Formula, Symmetry, Case, Theory, Result
yttrium sulfide (YS2), P4/nmm, -, r²SCAN, minimum plasma energy over polarizations 0.16 eV; intermediate-to-maximum principal plasma frequency ratio 1; solar absorptivity of a planar surface 45 %; visible light transmittance of a film 10 nm thick 86 %; plasmonic figure of merit −ε′/ε″ at 633 nm 0.42; reflectance at 633 nm 61 %
lithium strontium oxide (LiSrO), P4/nmm, "wavelength: 633, thickness: 10", PBEsol, minimum plasma energy over polarizations 0.65 eV; intermediate-to-maximum principal plasma frequency ratio 1; transparency bandwidth above the lowest plasmon energy 0.78 eV; reflectance at 633 nm 19 %; plasmonic figure of merit −ε′/ε″ at 633 nm 0.00; L* colour parameter 52
Mg2PdAgGeSb, I212121, -, r²SCAN+rVV10, minimum plasma energy over polarizations 4.70 eV; intermediate-to-maximum principal plasma frequency ratio 1; solar absorptivity of a planar surface 37 %; visible light transmittance of a film 10 nm thick 76 %; plasmonic figure of merit −ε′/ε″ at 633 nm 1.23; reflectance at 633 nm 58 %
Mg3NbN3F, Pm-3m, -, r²SCAN, minimum plasma energy over polarizations 4.66 eV; intermediate-to-maximum principal plasma frequency ratio 1; solar absorptivity of a planar surface 45 %; visible light transmittance of a film 10 nm thick 93 %; plasmonic figure of merit −ε′/ε″ at 633 nm 0.00; reflectance at 633 nm 13 %
Cu21OTe16, Pm, "wavelength: 633, thickness: 10", r²SCAN, minimum plasma energy over polarizations 1.44 eV; intermediate-to-maximum principal plasma frequency ratio 0.90; red–green coordinate a* 2; solar absorptivity of a planar surface 52 %; visible light transmittance of a film 10 nm thick 65 %; absolute reflectance anisotropy between polarizations at 633 nm 11 points
Ti4Ge2N7, P-3m1, -, r²SCAN, minimum plasma energy over polarizations 0.25 eV; intermediate-to-maximum principal plasma frequency ratio 1; solar absorptivity of a planar surface 48 %; visible light transmittance of a film 200 nm thick 6 %; plasmonic figure of merit −ε′/ε″ at 555 nm 0.00; reflectance at 555 nm 11 %
sodium calcium nitride (Na2Ca2N), R-3m, -, r²SCAN+rVV10, minimum plasma energy over polarizations 1.22 eV; intermediate-to-maximum principal plasma frequency ratio 1; solar absorptivity of a planar surface 35 %; visible light transmittance of a film 10 nm thick 70 %; plasmonic figure of merit −ε′/ε″ at 1064 nm 0.47; reflectance at 1064 nm 85 %
potassium titanium fluoride (KTi2F6), Fm-3m, -, r²SCAN, minimum plasma energy over polarizations 2.16 eV; intermediate-to-maximum principal plasma frequency ratio 1; solar absorptivity of a planar surface 60 %; visible light transmittance of a film 10 nm thick 99 %; plasmonic figure of merit −ε′/ε″ at 633 nm 0.00; reflectance at 633 nm 1 %
NaSrCa2Nb4O12, Pm, -, r²SCAN, minimum plasma energy over polarizations 3.80 eV; intermediate-to-maximum principal plasma frequency ratio 0.99; solar absorptivity of a planar surface 51 %; visible light transmittance of a film 10 nm thick 96 %; plasmonic figure of merit −ε′/ε″ at 633 nm 0.09; reflectance at 633 nm 22 %
zirconium beryllium aluminum carbide (Zr3BeAlC4), R3m, -, r²SCAN+rVV10, minimum plasma energy over polarizations 1.92 eV; intermediate-to-maximum principal plasma frequency ratio 1; solar absorptivity of a planar surface 57 %; visible light transmittance of a film 10 nm thick 51 %; plasmonic figure of merit −ε′/ε″ at 633 nm 0.00; reflectance at 633 nm 37 %
cesium neodymium copper telluride (CsNdCuTe3), Cmcm, -, r²SCAN, minimum plasma energy over polarizations 0.88 eV; intermediate-to-maximum principal plasma frequency ratio 0.68; solar absorptivity of a planar surface 72 %; plasmonic figure of merit −ε′/ε″ at 1550 nm 1.24; reflectance at 1550 nm 62 %; absolute reflectance anisotropy between polarizations at 1550 nm 59 points
AgPd2Al5O8(OH)2, P2/m, -, r²SCAN, minimum plasma energy over polarizations 0.02 eV; intermediate-to-maximum principal plasma frequency ratio 0.93; solar absorptivity of a planar surface 75 %; visible light transmittance of a film 200 nm thick 13 %; plasmonic figure of merit −ε′/ε″ at 555 nm 0.00; reflectance at 555 nm 14 %
radium nitride (RaN4), Pnma, -, r²SCAN, minimum plasma energy over polarizations 1.59 eV; intermediate-to-maximum principal plasma frequency ratio 0.64; solar absorptivity of a planar surface 44 %; visible light transmittance of a film 10 nm thick 82 %; plasmonic figure of merit −ε′/ε″ at 532 nm 1.41; reflectance at 532 nm 52 %
barium lead indium oxide (Ba2PbInO6), C2/m, -, r²SCAN+rVV10, minimum plasma energy over polarizations 1.73 eV; intermediate-to-maximum principal plasma frequency ratio 0.95; solar absorptivity of a planar surface 76 %; visible light transmittance of a film 200 nm thick 17 %; plasmonic figure of merit −ε′/ε″ at 555 nm 0.00; reflectance at 555 nm 9 %
MgSc3CrZr3N8, R-3m, "wavelength: 633, thickness: 10", r²SCAN, minimum plasma energy over polarizations 4.07 eV; intermediate-to-maximum principal plasma frequency ratio 0.99; transparency bandwidth above the lowest plasmon energy 0.00 eV; reflectance at 633 nm 8 %; plasmonic figure of merit −ε′/ε″ at 633 nm 0.00; L* colour parameter 42
copper aluminum sulfide (CuAl2S4), Fd-3m, -, r²SCAN, minimum plasma energy over polarizations 2.60 eV; intermediate-to-maximum principal plasma frequency ratio 1; solar absorptivity of a planar surface 64 %; visible light transmittance of a film 200 nm thick 34 %; plasmonic figure of merit −ε′/ε″ at 555 nm 0.00; reflectance at 555 nm 8 %
barium tin bromide (Ba9Sn5Br16), R-3m, "wavelength: 555, thickness: 200", r²SCAN, minimum plasma energy over polarizations 0.00 eV; intermediate-to-maximum principal plasma frequency ratio 1; reflectance at 555 nm 28 %; plasmonic figure of merit −ε′/ε″ at 555 nm 0.00; L* colour parameter 59; red–green coordinate a* 0.00
TaNbS4, P-6m2, -, r²SCAN, minimum plasma energy over polarizations 0.41 eV; intermediate-to-maximum principal plasma frequency ratio 1; solar absorptivity of a planar surface 69 %; visible light transmittance of a film 10 nm thick 71 %; plasmonic figure of merit −ε′/ε″ at 633 nm 0.00; reflectance at 633 nm 24 %
calcium erbium oxide (Ca3ErO4), Pm-3m, -, r²SCAN, minimum plasma energy over polarizations 4.23 eV; intermediate-to-maximum principal plasma frequency ratio 1; solar absorptivity of a planar surface 41 %; visible light transmittance of a film 10 nm thick 95 %; plasmonic figure of merit −ε′/ε″ at 633 nm 2.45; reflectance at 633 nm 69 %
Th2P3S, Pmma, "wavelength: 633, thickness: 10", r²SCAN, minimum plasma energy over polarizations 1.20 eV; intermediate-to-maximum principal plasma frequency ratio 0.61; reflectance at 633 nm 33 %; plasmonic figure of merit −ε′/ε″ at 633 nm 0.00; L* colour parameter 67; red–green coordinate a* 0.00
tantalum selenide (TaSe3), P21/m, "wavelength: 633, thickness: 10", r²SCAN, minimum plasma energy over polarizations 0.96 eV; intermediate-to-maximum principal plasma frequency ratio 0.41; reflectance at 633 nm 40 %; plasmonic figure of merit −ε′/ε″ at 633 nm 0.00; L* colour parameter 68; red–green coordinate a* 0.00
magnesium tantalum nitride (MgTaN2), I41/amd, -, r²SCAN, minimum plasma energy over polarizations 2.89 eV; intermediate-to-maximum principal plasma frequency ratio 1; solar absorptivity of a planar surface 43 %; visible light transmittance of a film 10 nm thick 70 %; plasmonic figure of merit −ε′/ε″ at 633 nm 0.00; reflectance at 633 nm 67 %
NH4Ga4F12, P3m1, "wavelength: 633, thickness: 10", r²SCAN, minimum plasma energy over polarizations 1.99 eV; intermediate-to-maximum principal plasma frequency ratio 0.77; transparency bandwidth above the lowest plasmon energy 7.03 eV; reflectance at 633 nm 43 %; plasmonic figure of merit −ε′/ε″ at 633 nm 0.44; L* colour parameter 36
VRuIr6 intermetallic, Pm-3m, "wavelength: 633, thickness: 10", r²SCAN, minimum plasma energy over polarizations 5.25 eV; intermediate-to-maximum principal plasma frequency ratio 1; reflectance at 633 nm 69 %; plasmonic figure of merit −ε′/ε″ at 633 nm 0.19; L* colour parameter 87; red–green coordinate a* -1
Mg3VO2N2, R-3m, -, r²SCAN, minimum plasma energy over polarizations 0.02 eV; intermediate-to-maximum principal plasma frequency ratio 1; solar absorptivity of a planar surface 72 %; visible light transmittance of a film 200 nm thick 17 %; plasmonic figure of merit −ε′/ε″ at 555 nm 0.00; reflectance at 555 nm 18 %
Mg6Ti2TaO5N4, P-3m1, -, r²SCAN, minimum plasma energy over polarizations 0.01 eV; intermediate-to-maximum principal plasma frequency ratio 1; solar absorptivity of a planar surface 54 %; visible light transmittance of a film 200 nm thick 3 %; plasmonic figure of merit −ε′/ε″ at 555 nm 0.25; reflectance at 555 nm 32 %
CaTm5MgS8, P42/mmc, -, r²SCAN, minimum plasma energy over polarizations 3.40 eV; intermediate-to-maximum principal plasma frequency ratio 0.81; solar absorptivity of a planar surface 54 %; visible light transmittance of a film 200 nm thick 8 %; plasmonic figure of merit −ε′/ε″ at 555 nm 0.00; reflectance at 555 nm 9 %
Pa2Fe3Co intermetallic, Cmcm, "wavelength: 633, thickness: 10", r²SCAN, minimum plasma energy over polarizations 1.60 eV; intermediate-to-maximum principal plasma frequency ratio 0.83; reflectance at 633 nm 62 %; plasmonic figure of merit −ε′/ε″ at 633 nm 0.00; L* colour parameter 83; red–green coordinate a* -1
lithium calcium scandium oxide (Li2Ca5Sc4O10), R-3m, -, r²SCAN, minimum plasma energy over polarizations 0.20 eV; intermediate-to-maximum principal plasma frequency ratio 1; solar absorptivity of a planar surface 67 %; visible light transmittance of a film 200 nm thick 7 %; plasmonic figure of merit −ε′/ε″ at 555 nm 0.00; reflectance at 555 nm 12 %
K2Cu3Se3, Cmcm, -, r²SCAN+rVV10, minimum plasma energy over polarizations 0.07 eV; intermediate-to-maximum principal plasma frequency ratio 0.83; solar absorptivity of a planar surface 64 %; visible light transmittance of a film 10 nm thick 96 %; plasmonic figure of merit −ε′/ε″ at 633 nm 0.00; reflectance at 633 nm 4 %
lanthanum thorium nitride (La3Th4N7), R3, -, r²SCAN, minimum plasma energy over polarizations 4.47 eV; intermediate-to-maximum principal plasma frequency ratio 1; solar absorptivity of a planar surface 45 %; visible light transmittance of a film 10 nm thick 88 %; plasmonic figure of merit −ε′/ε″ at 633 nm 0.15; reflectance at 633 nm 22 %
Mo2C8O2NCl4, Amm2, "wavelength: 633, thickness: 10", r²SCAN, minimum plasma energy over polarizations 0.18 eV; intermediate-to-maximum principal plasma frequency ratio 0.42; transparency bandwidth above the lowest plasmon energy 0.50 eV; reflectance at 633 nm 37 %; plasmonic figure of merit −ε′/ε″ at 633 nm 0.00; L* colour parameter 63